DFT results

crystal	space group	theory	remark	E_mix (ref. SrSi2 and LaSi2, both I41/amd) [meV per atom]
Sr3LaSi8	C222, orthorhombic	DFT (PBEsol)	doubtful: it includes the strain energy of another functional's geometry	-4.655